Calculated properties

non-crystalline La₂Si₂O₇, one H2 molecule, min.-energy site, 1 cell, d(center–nearest atom) = 2.39 Å in pristine glass, min. contact d(H···O) = 2.21 Å / PBE0-D3(BJ) on r2SCAN+rVV10 geometries (remark: not checked against measurements; a learned potential made the glass) / solution energy (from the free gas, negative if bound) 0.01 eV
AlSb (F-43m) with C on 3.12% of the Sb sites (5.4×10²⁰ cm⁻³), periodic array of neutral dopants, at the undoped r2SCAN+rVV10 lattice / r2SCAN meta-GGA (remark: the same calculation in HSE06 missed its lab check) / change from spin-orbit coupling in the optical effective mass (undoped host with as many holes in rigid bands) 23 %
single-layer SnS-type Ge₂STe with upper Ge/S and lower Ge/Te atoms, uniform P reversal with clamped lattice, s the all-atom path length / r2SCAN+rVV10 (remark: not checked against measurements) / polar displacement of the metals along the armchair axis at s = 0.4 Å 0.33 Å / polar displacement of the metals along the armchair axis at s = 0.84 Å 0.16 Å / polar displacement of the metals along the armchair axis at s = 1.26 Å 0.12 Å / polar displacement of the metals along the armchair axis at s = 1.66 Å 0.09 Å / polar displacement of the metals along the armchair axis at s = 1.93 Å 0.11 Å / polar displacement of the metals along the armchair axis at s = 2.3 Å 0.13 Å
intermediate in the aqueous cleavage of the Si-O bond of Si(OH)3-OB(OH)3⁻ (a cluster model of borosilicate glass) by H2PO4⁻, 3 further explicit waters, etchant at 1 mol/L, associative path; at this point: adduct / ωB97M-V/SMD//B3LYP-D4 (remark: continuum solvation is poor at so high a charge) / Si-O Wiberg bond order (bond to the leaving group) 0.30 / intrinsic atomic orbital charge on the central Si 1.87 e / intrinsic atomic orbital charge on the leaving O -0.74 e
amorphous InGaZnO₄ surface with 6.9 OH groups per nm², band of the Ga-O stretch of O bonded to Ga and W (mixed with the W-O stretch of O bonded to Ga and W; one mode per cell) at the reacting site after the step O-WF5* + H2O → O-WF4(OH)* + HF (earlier: WF6 binds at O-H and loses F as HF), slab model with a cell area of 1.2 nm² / DFT (PBEsol) (remark: such values missed their lab check in r2SCAN+rVV10; one small patch, and a learned potential made the glass; the product may have lower forms; less sure, as it couples to atoms that were held) / harmonic wavenumber 449 cm-1
aqueous ligand exchange [InBr(H₂O)₅]²⁺ + Br⁻ → [InBr₂(H₂O)₄]⁺ + H₂O / ωB97M-V/SMD//B3LYP-D4 with no outer waters (remark: this method missed its lab check; the method's mean absolute error on like measurements is 9.3 log units) / log10 of the binding constant at 25 °C 10.4 / standard Gibbs energy of reaction at 25 °C -59.1 kJ/mol
uncovered (111) face of copper, Al atom (bonded to C and 2 Cl, and to 3 Cu of the surface) of intact adsorbed AlMeCl2, 1.14 nm⁻² coverage / r2SCAN ΔSCF on r2SCAN+rVV10 geometries (remark: not checked against measurements) / core-level Al 2p3/2 binding-energy shift (relative to Al bonded to C and 2 Cl in gaseous AlMeCl2, after adding the adsorbate-free surface's work function) -3.38 eV / initial-state part of the Al 2p3/2 shift (relative to Al bonded to C and 2 Cl in gaseous AlMeCl2, after adding the adsorbate-free surface's work function) -0.42 eV / final-state (screening) part of the Al 2p3/2 shift (relative to Al bonded to C and 2 Cl in gaseous AlMeCl2, after adding the adsorbate-free surface's work function) -2.96 eV
Re at an Zr site in a-Ru₅₀Zr₅₀, unweighted average over sites / PBEsol on r2SCAN geometries (remark: not checked against measurements; a learned potential made the glass; only 1 site gave a value) / substitution energy (against bulk Re and bulk Zr) 1.98 eV
hydroxylated alpha-Al₂O₃ (0001) carrying 15.3 × 10¹⁴ bridging OH/cm², band of the bend of OH bonded to two Al and Ru (the higher in wavenumber of 2 such; one mode per cell) at the reacting site after the step Ru(dmbd)(CO)3 → Ru(dmbd)(CO)2* + CO (dmbd = 2,3-dimethylbutadiene), slab model with a cell area of 1.4 nm² / rev-vdW-DF2 (remark: not checked against measurements; the product may have lower forms) / infrared intensity (per cell, field normal to the surface) 36 km/mol
GaBr₂(H₂O)₄⁺ (aq), oct., spin mult. 1 / B3LYP-D4/C-PCM with 12 explicit outer waters / mean bond length from Ga to Br 2.489 Å / mean bond length from Ga to water 2.056 Å / number of hydrogen bonds donated to the outer waters 8 / number of hydrogen bonds accepted from the outer waters 2
the aqueous cleavage of the W-O bond of WO2(OH)-OWO2OH (a cluster model of WO3) by H3PO4, 6 further explicit waters, etchant at 1 mol/L, a path on which the metal first binds the new group / ωB97M-V/SMD//B3LYP-D4 (remark: this method missed its lab check; the vibrations don't confirm a saddle; includes the metal's uptake of water; the metal may hold too few waters; forms with a further bridge, which can be much lower, were left out) / Gibbs energy of the second transition state relative to the separated reactants (W-O breaks, 25 °C) -22.0 kJ/mol
HfZrO4 [Pc], C on O's site next to C on O's site, polar orthorhombic phase, Hf and Zr in alternate (001) planes, charge -1, spin 1/2, on the O site with 2 Hf and 2 Zr at a mean 2.19 Å and the O site with 2 Hf and 2 Zr at a mean 2.19 Å, about C1 symmetry, nucleus: Hf with 6 O at 2.04 to 2.42 Å and 1 C at 2.56 Å, 2.56 Å from the atom with the most spin / HSE06 hybrid DFT (remark: hardly checked against measurements for such a metal; this charge is never the stable one; the orbital term is left out, and may be large; the isotropic part lacks core polarization) / isotropic ¹⁷⁷Hf hyperfine coupling a 48.1 MHz / axial ¹⁷⁷Hf hyperfine coupling b (A∥ = a + 2b) 6.04 MHz
the reaction RhCl(PF3)2* + Al* → Rh(PF3)2* + AlCl* on Rh(211) precovered with 5.6 Al per nm², 1.78 nm² cell / rev-vdW-DF2 (remark: this method missed its lab check on clean surfaces' barriers; an adsorbed state may be short-lived; it may split as it lands) / activation barrier from the separately adsorbed reactants 0.00 eV
ZnO:Mn (16.7 cat%), layered hexagonal structure with the layers fixed flat, fully relaxed, single Zn₄₀Mn₈O₄₈ SQS / DFT-LDA (remark: not checked against measurements) / lattice constant a 3.400 Å / lattice constant c 4.408 Å
PF₂_ads → PF_ads + F_ads on aluminum-terminated NiAl(100) / harmonic transition-state theory on rev-vdW-DF2 (remark: this method missed its lab check on barriers; an adsorbate has partly split; further bonds break past the saddle) / log10 of the forward rate constant in s⁻¹ (200 °C) 12.7 / log10 of the forward rate constant in s⁻¹ (300 °C) 12.8 / log10 of the forward rate constant in s⁻¹ (400 °C) 12.8
rutile GeO2 [P42/mnm], interstitial Pt / DD-RSH-CAM (remark: a lower state may be missing; spin-orbit coupling matters here, and is left out; less sure for a partly filled d or f shell; the host's gap may be too wide; this method missed its lab check) / transition level above valence band (+2/+1) 3.82 eV / transition level below conduction band (+2/+1) 1.37 eV / transition level above valence band (+1/0) 4.75 eV / transition level below conduction band (+1/0) 0.45 eV
GaCl3 adsorbed on bare monoclinic HfO2(-111), coverage 0.76 per nm², intact / HSE06-D3//r2SCAN+rVV10 (remark: not checked against measurements; counts from the monomer, though the vapour can be largely dimers) / adsorption energy (negative if bound) -3.20 eV
MFM capacitor at V = 0 (film: Pca21 Hf₀.₅Zr₀.₅O₂ (001), both electrodes: TiN (111) with Ti termination), 8 cation planes thick, ordered alloy, rock-salt TiN strained to fit the film, abrupt single-domain model, polarization counted from cubic fluorite, with 1/2 H added for each outermost cation at its top interface, polarized away from the top interface, at the interface that the polarization points away from / r2SCAN+rVV10 (remark: not checked against measurements; the film became distorted at an interface) / greatest height of the film's O beyond its outermost cations 1.63 Å
Si-doped γ-InSe (space group R3m), 6.25% Si on the In sublattice, 1.1×10²¹ cm⁻³, bulk layered crystal, periodic neutral dopants, site beside 3 Se and 1 In (upper half of its layer, along z), undoped r2SCAN+rVV10 lattice, site symmetry 3m, no SOC / HSE06 on r2SCAN+rVV10 geometries (remark: not checked against measurements; another form is close in energy, and other methods may prefer it) / Fermi level above the conduction band edge (undoped host with as many electrons in rigid bands) 0.893 eV / density of states at the Fermi level (undoped host with as many electrons in rigid bands) 7.6e+21 per eV per cm³
anatase TiO2 [I41/amd], Mg on Ti's site, net spin 1 μB at charge -1 and 0 μB at charge -2 / r2SCAN meta-GGA (remark: one charge is never the lowest (negative U); from an extrapolated curve; such values missed their lab check) / relaxation energy (charge -1, from the geometry of charge -2) 0.83 eV / Huang Rhys factor (charge -1, from the geometry of charge -2) 20
transition state of the gas-phase oxidative addition CuCp + CH3CH2I → Cu(C2H5)CpI, reaction path with 2S+1 = 1 / ωB97X-D3(BJ) / C-I distance (breaking bond) 2.45 Å / C-I Mayer bond order (breaking bond) 0.62 / Cu-C distance (forming bond) 2.16 Å / Cu-C Mayer bond order (forming bond) 0.43 / Cu-I distance (forming bond) 2.42 Å / Cu-I Mayer bond order (forming bond) 0.69
H-covered InN(0001)-2×2 with N adatoms, reaction Al(CH3)3(g) + H* → Al(CH3)2* + CH4(g) (exchange with a surface group; the molecule's C atom bonds to the surface group's H atom, and the rest of the molecule stays on the surface) at a surface N adatom, 1.30 nm² cell / rev-vdW-DF2//r2SCAN+rVV10 (remark: not checked against measurements) / adsorption energy before reaction (negative if bound) -1.64 eV / reaction energy (from the separated reactants to the separated products) -1.21 eV / reaction energy (from the separated reactants to the adsorbed products, before desorption) -1.42 eV / desorption energy of the gaseous product 0.20 eV
amorphous In-Ga-Zn oxide (In:Ga:Zn = 1:1:4), O atom (bonded to 1 Ga and 3 Zn; 3.09 Å from the defect) at an O vacancy holding two H (charge +2; as one H on metal and a hydroxyl; the missing O was bonded to 1 In, 1 Ga and 2 Zn; nearest metals Ga at 1.9 Å, Zn at 2.0 Å, In at 2.6 Å, Ga at 3.3 Å and Zn at 3.5 Å) / HSE06 on r2SCAN geometries (remark: such values missed their lab check; a learned potential made the glass; the structure isn't a minimum in HSE06) / quadrupole coupling C_Q of ¹⁷O 3.29 MHz
rocksalt MgO, lithium atom occupying a magnesium lattice site, charge +1, spin 1, about Cs symmetry, nucleus: Mg with 6 O at 2.01 to 2.23 Å, 2.23 Å from the atom with the most spin, mean of 2 alike / DD-PBE0 on HSE06 geometries (remark: HSE06, which gave the structure, may spread the hole too far; the isotropic part lacks core polarization) / isotropic ²⁵Mg hyperfine coupling a 3.14 MHz / axial ²⁵Mg hyperfine coupling b (A∥ = a + 2b) -0.37 MHz